DFT results

Q: What does PBEsol give for the band of the symmetric C-H stretch of CH2 bonded to two C (mixed with the C-H stretch of CH2 bonded to two C; one mode per cell) at the reacting site after the step O-H* + Ir(MeCp)(chd) → O-Ir(chd)* + MeCpH (chd = 1,3-cyclohexadiene) on (101)-oriented alpha-cristobalite SiO2 with 4.9 Q3 Si-OH surface sites per nm² (in-plane cell area of 1.6 nm²) (remark: the product may have lower forms)?
A: The mean length of the stretching bonds is 1.107 Å.

Q: What does rev-vdW-DF2 give for the band of the Hf-Cl stretch of Cl bonded to Hf (the higher in wavenumber of 2 such; one mode per cell) at the reacting site before the step O-H* + O-HfCl3* → (O)2HfCl2* + HCl (earlier: HfCl4 binds at O-H and loses Cl as HCl) on amorphous InGaZnO4 surface model (OH coverage = 6.9 nm⁻²) (in-plane cell area of 1.2 nm²) (remark: one small patch, and a learned potential made the glass)?
A: The mean length of the stretching bonds is 2.332 Å.

Q: What does rev-vdW-DF2 give for the band of the antisymmetric Hf-O stretch of O bonded to C and two Hf (mixed with the symmetric Hf-O stretch of OH bonded to two Hf; one mode per cell) at the reacting site after the step O-H* + Hf(OMe)4 → O-Hf(OMe)3* + MeOH on hydroxyl-terminated monoclinic HfO2(-111) with 2.3 terminal and 2.3 bridged OH per nm² (in-plane cell area of 1.3 nm²) (remark: the product may have lower forms)?
A: The mean length of the stretching bonds is 2.073 Å.

Q: What does rev-vdW-DF2 give for the band of the antisymmetric Si-C stretch of CH3 bonded to Si (mixed with the rock of CH3 bonded to Si; the lower in wavenumber of 2 such; 2 modes per cell) at the reacting site after the step N-H* + SiMe3(NMe2) → N-SiMe3* + HNMe2 on a-Si3N4 with NH2 and NH surface densities of 4.3 and 4.3 nm⁻² (in-plane cell area of 1.2 nm²) (remark: one small patch, and a learned potential made the glass; the product may have lower forms)?
A: The mean length of the stretching bonds is 1.885 Å.

Task: estimate the rev-vdW-DF2 result for the band of the symmetric Si-C stretch of CH3 bonded to Mo and Si (one mode per cell) at the reacting site before the step Cl* + SiMe3* → SiMe3Cl (earlier: SiMe3Cl dissociates at its bond to Cl) on clean Mo(110) surface (in-plane cell area of 1.1 nm²).
Answer: mean length of the stretching bonds 1.928 Å

Q: What does rev-vdW-DF2 give for the band of the Mo-F stretch of F bonded to Mo (mixed with the Al-O stretch of OH bonded to two Al; the lower in wavenumber of 2 such; one mode per cell) at the reacting site before the step O-H* + O-MoF5* → (O)2MoF4* + HF (earlier: MoF6 binds at O-H and loses F as HF) on hydroxylated α-Al2O3(0001), with 15.3 bridging OH per nm² (1.4 nm² cell)?
A: The mean length of the stretching bonds is 1.906 Å.

Q: What does rev-vdW-DF2 give for the band of the Pt-C stretch of CH3 bonded to Pt (mixed with the skeletal bend at C bonded to three C and Pt; skeletal bend at CH bonded to two C, Pt and Ru; one mode per cell) at the reacting site after the step Pt(MeCp)Me3 → C9H15Pt* + H* (Pt(MeCp)Me3 dissociates at a C-H bond of the ring's methyl) on clean Ru(0001) surface (in-plane cell area of 1.0 nm²) (remark: the product may have lower forms)?
A: The mean length of the stretching bonds is 2.052 Å.

Q: What does r²SCAN+rVV10 give for the band of the O-H stretch of weakly hydrogen-bonded OH bonded to Si (mixed with the O-H stretch of OH bonded to Si; one mode per cell) at the reacting site after the step O-H* + SiMe3(NMe2) → O-SiMe3* + HNMe2 on Si(111)–OH at 100% coverage of the Si atop sites (in-plane cell area of 1.2 nm²) (remark: an idealized termination; the product may have lower forms)?
A: The mean length of the stretching bonds is 0.964 Å, the Cartesian force constant between the bond's two atoms (along the bond) is 48.5 eV/Å², the share of the named motion in the band is 62 % and the hydrogen-bond length from H to C is 2.53 Å.